Computed values

gaseous ZnEt(NH2), name: amido(ethyl)zinc by G0W0@ωB97X-D3(BJ)//ωB97X-D3(BJ) (remark: not checked against measurements) → binding energy of occupied level 8 (counted from the highest, with levels of like energy grouped) 15.4 eV, binding energy of occupied level 9 (counted from the highest, with levels of like energy grouped) 16.7 eV, binding energy of occupied level 10 (counted from the highest, with levels of like energy grouped) 16.8 eV, binding energy of occupied level 11 (counted from the highest, with levels of like energy grouped) 20.0 eV, binding energy of occupied level 12 (counted from the highest, with levels of like energy grouped) 23.8 eV, binding energy of occupied level 13 (counted from the highest, with levels of like energy grouped) 25.5 eV
gaseous SbEtCl2, name: dichloro(ethyl)antimony by G0W0@ωB97X-D3(BJ)//ωB97X-D3(BJ) (remark: not checked against measurements) → binding energy of occupied level 8 (counted from the highest, with levels of like energy grouped) 13.7 eV, binding energy of occupied level 9 (counted from the highest, with levels of like energy grouped) 14.9 eV, binding energy of occupied level 10 (counted from the highest, with levels of like energy grouped) 15.9 eV, binding energy of occupied level 11 (counted from the highest, with levels of like energy grouped) 17.7 eV, binding energy of occupied level 12 (counted from the highest, with levels of like energy grouped) 20.9 eV, binding energy of occupied level 13 (counted from the highest, with levels of like energy grouped) 24.4 eV
gaseous Mg(EtCp)F, name: (ethylcyclopentadienyl)fluoromagnesium by G0W0@ωB97X-D3(BJ)//ωB97X-D3(BJ) (remark: not checked against measurements) → binding energy of occupied level 8 (counted from the highest, with levels of like energy grouped) 14.1 eV, binding energy of occupied level 9 (counted from the highest, with levels of like energy grouped) 14.9 eV, binding energy of occupied level 10 (counted from the highest, with levels of like energy grouped) 15.7 eV, binding energy of occupied level 11 (counted from the highest, with levels of like energy grouped) 17.0 eV, binding energy of occupied level 12 (counted from the highest, with levels of like energy grouped) 17.9 eV, binding energy of occupied level 13 (counted from the highest, with levels of like energy grouped) 18.3 eV
gaseous Ga(NEt2)3, name: tris(diethylamido)gallium by G0W0@ωB97X-D3(BJ)//ωB97X-D3(BJ) (remark: not checked against measurements) → binding energy of occupied level 8 (counted from the highest, with levels of like energy grouped) 13.0 eV, binding energy of occupied level 9 (counted from the highest, with levels of like energy grouped) 13.3 eV, binding energy of occupied level 10 (counted from the highest, with levels of like energy grouped) 13.6 eV, binding energy of occupied level 11 (counted from the highest, with levels of like energy grouped) 14.0 eV, binding energy of occupied level 12 (counted from the highest, with levels of like energy grouped) 14.4 eV, binding energy of occupied level 13 (counted from the highest, with levels of like energy grouped) 15.0 eV
gaseous AlH2(SiMe3), name: dihydrido(trimethylsilyl)aluminium by G0W0@ωB97X-D3(BJ)//ωB97X-D3(BJ) (remark: not checked against measurements) → binding energy of occupied level 8 (counted from the highest, with levels of like energy grouped) 14.4 eV, binding energy of occupied level 9 (counted from the highest, with levels of like energy grouped) 14.7 eV, binding energy of occupied level 10 (counted from the highest, with levels of like energy grouped) 15.8 eV, binding energy of occupied level 11 (counted from the highest, with levels of like energy grouped) 22.0 eV, binding energy of occupied level 12 (counted from the highest, with levels of like energy grouped) 22.9 eV
gaseous AlH2(NEt2), name: (diethylamido)dihydridoaluminium by G0W0@ωB97X-D3(BJ)//ωB97X-D3(BJ) (remark: not checked against measurements) → binding energy of occupied level 8 (counted from the highest, with levels of like energy grouped) 14.4 eV, binding energy of occupied level 9 (counted from the highest, with levels of like energy grouped) 14.8 eV, binding energy of occupied level 10 (counted from the highest, with levels of like energy grouped) 16.1 eV, binding energy of occupied level 11 (counted from the highest, with levels of like energy grouped) 16.7 eV, binding energy of occupied level 12 (counted from the highest, with levels of like energy grouped) 18.9 eV, binding energy of occupied level 13 (counted from the highest, with levels of like energy grouped) 20.9 eV
gaseous SnMe3(dmp), name: (3-dimethylaminopropyl)trimethyltin by G0W0@ωB97X-D3(BJ)//ωB97X-D3(BJ) (remark: not checked against measurements) → binding energy of occupied level 8 (counted from the highest, with levels of like energy grouped) 13.7 eV, binding energy of occupied level 9 (counted from the highest, with levels of like energy grouped) 14.2 eV, binding energy of occupied level 10 (counted from the highest, with levels of like energy grouped) 14.7 eV, binding energy of occupied level 11 (counted from the highest, with levels of like energy grouped) 14.8 eV, binding energy of occupied level 12 (counted from the highest, with levels of like energy grouped) 15.6 eV, binding energy of occupied level 13 (counted from the highest, with levels of like energy grouped) 16.4 eV
gaseous GaH2(NEtMe), name: (ethylmethylamido)dihydridogallium by G0W0@ωB97X-D3(BJ)//ωB97X-D3(BJ) (remark: not checked against measurements) → binding energy of occupied level 8 (counted from the highest, with levels of like energy grouped) 14.8 eV, binding energy of occupied level 9 (counted from the highest, with levels of like energy grouped) 15.7 eV, binding energy of occupied level 10 (counted from the highest, with levels of like energy grouped) 16.6 eV, binding energy of occupied level 11 (counted from the highest, with levels of like energy grouped) 19.3 eV, binding energy of occupied level 12 (counted from the highest, with levels of like energy grouped) 21.7 eV, binding energy of occupied level 13 (counted from the highest, with levels of like energy grouped) 23.8 eV
gaseous AlBr3(NHMe2), name: tribromo(dimethylamine)aluminium by G0W0@ωB97X-D3(BJ)//ωB97X-D3(BJ) (remark: not checked against measurements) → binding energy of occupied level 8 (counted from the highest, with levels of like energy grouped) 14.7 eV, binding energy of occupied level 9 (counted from the highest, with levels of like energy grouped) 15.0 eV, binding energy of occupied level 10 (counted from the highest, with levels of like energy grouped) 15.5 eV, binding energy of occupied level 11 (counted from the highest, with levels of like energy grouped) 16.9 eV, binding energy of occupied level 12 (counted from the highest, with levels of like energy grouped) 17.7 eV, binding energy of occupied level 13 (counted from the highest, with levels of like energy grouped) 18.8 eV
gaseous Sb(SiMe3)3, name: tris(trimethylsilyl)antimony by G0W0@ωB97X-D3(BJ)//ωB97X-D3(BJ) (remark: not checked against measurements) → binding energy of occupied level 8 (counted from the highest, with levels of like energy grouped) 14.4 eV, binding energy of occupied level 9 (counted from the highest, with levels of like energy grouped) 14.7 eV, binding energy of occupied level 10 (counted from the highest, with levels of like energy grouped) 15.4 eV, binding energy of occupied level 11 (counted from the highest, with levels of like energy grouped) 17.3 eV, binding energy of occupied level 12 (counted from the highest, with levels of like energy grouped) 21.9 eV, binding energy of occupied level 13 (counted from the highest, with levels of like energy grouped) 22.8 eV
gaseous Mg(CF3)2, name: bis(trifluoromethyl)magnesium by G0W0@ωB97X-D3(BJ)//ωB97X-D3(BJ) (remark: not checked against measurements) → binding energy of occupied level 8 (counted from the highest, with levels of like energy grouped) 22.8 eV, binding energy of occupied level 9 (counted from the highest, with levels of like energy grouped) 37.5 eV, binding energy of occupied level 10 (counted from the highest, with levels of like energy grouped) 40.3 eV
gaseous TeO2Br2, name: dibromodioxotellurium by G0W0@ωB97X-D3(BJ)//ωB97X-D3(BJ) (remark: not checked against measurements) → binding energy of occupied level 8 (counted from the highest, with levels of like energy grouped) 14.4 eV, binding energy of occupied level 9 (counted from the highest, with levels of like energy grouped) 15.0 eV, binding energy of occupied level 10 (counted from the highest, with levels of like energy grouped) 15.5 eV, binding energy of occupied level 11 (counted from the highest, with levels of like energy grouped) 19.9 eV, binding energy of occupied level 12 (counted from the highest, with levels of like energy grouped) 25.6 eV, binding energy of occupied level 13 (counted from the highest, with levels of like energy grouped) 26.1 eV
gaseous ZnCl(NEtMe), name: chloro(ethylmethylamido)zinc by G0W0@ωB97X-D3(BJ)//ωB97X-D3(BJ) (remark: not checked against measurements) → binding energy of occupied level 8 (counted from the highest, with levels of like energy grouped) 14.6 eV, binding energy of occupied level 9 (counted from the highest, with levels of like energy grouped) 15.3 eV, binding energy of occupied level 10 (counted from the highest, with levels of like energy grouped) 15.7 eV, binding energy of occupied level 11 (counted from the highest, with levels of like energy grouped) 16.1 eV, binding energy of occupied level 12 (counted from the highest, with levels of like energy grouped) 17.6 eV, binding energy of occupied level 13 (counted from the highest, with levels of like energy grouped) 17.7 eV
gaseous GaMe3(C2H4), name: (ethylene)trimethylgallium by G0W0@ωB97X-D3(BJ)//ωB97X-D3(BJ) (remark: not checked against measurements) → binding energy of occupied level 8 (counted from the highest, with levels of like energy grouped) 21.3 eV, binding energy of occupied level 9 (counted from the highest, with levels of like energy grouped) 21.7 eV, binding energy of occupied level 10 (counted from the highest, with levels of like energy grouped) 24.8 eV, binding energy of occupied level 11 (counted from the highest, with levels of like energy grouped) 25.3 eV
gaseous SnH2(PMe3), name: dihydrido(trimethylphosphine)tin by G0W0@ωB97X-D3(BJ)//ωB97X-D3(BJ) (remark: not checked against measurements) → binding energy of occupied level 8 (counted from the highest, with levels of like energy grouped) 15.6 eV, binding energy of occupied level 9 (counted from the highest, with levels of like energy grouped) 16.0 eV, binding energy of occupied level 10 (counted from the highest, with levels of like energy grouped) 18.6 eV, binding energy of occupied level 11 (counted from the highest, with levels of like energy grouped) 23.2 eV, binding energy of occupied level 12 (counted from the highest, with levels of like energy grouped) 25.1 eV
gaseous AlF3(NCMe), name: (acetonitrile)trifluoroaluminium by G0W0@ωB97X-D3(BJ)//ωB97X-D3(BJ) (remark: not checked against measurements) → binding energy of occupied level 8 (counted from the highest, with levels of like energy grouped) 18.1 eV, binding energy of occupied level 9 (counted from the highest, with levels of like energy grouped) 19.7 eV, binding energy of occupied level 10 (counted from the highest, with levels of like energy grouped) 26.9 eV, binding energy of occupied level 11 (counted from the highest, with levels of like energy grouped) 31.3 eV, binding energy of occupied level 12 (counted from the highest, with levels of like energy grouped) 35.2 eV
gaseous [AlMe2(OiPr)]2, name: isopropoxodimethylaluminium dimer by G0W0@ωB97X-D3(BJ)//ωB97X-D3(BJ) (remark: not checked against measurements) → binding energy of occupied level 8 (counted from the highest, with levels of like energy grouped) 13.2 eV, binding energy of occupied level 9 (counted from the highest, with levels of like energy grouped) 13.3 eV, binding energy of occupied level 10 (counted from the highest, with levels of like energy grouped) 13.4 eV, binding energy of occupied level 11 (counted from the highest, with levels of like energy grouped) 13.6 eV, binding energy of occupied level 12 (counted from the highest, with levels of like energy grouped) 14.1 eV, binding energy of occupied level 13 (counted from the highest, with levels of like energy grouped) 14.2 eV
gaseous GaMe2Cl, name: chlorodimethylgallium by G0W0@ωB97X-D3(BJ)//ωB97X-D3(BJ) (remark: not checked against measurements) → binding energy of occupied level 8 (counted from the highest, with levels of like energy grouped) 22.5 eV, binding energy of occupied level 9 (counted from the highest, with levels of like energy grouped) 24.1 eV, binding energy of occupied level 10 (counted from the highest, with levels of like energy grouped) 26.5 eV, binding energy of occupied level 11 (counted from the highest, with levels of like energy grouped) 26.5 eV